TiAlO₃ [No. 148], biaxially strained by +1% in the (0001) plane / MACE-MPA-0 (machine-learned potential) / volume: 9.8 Å³ per atom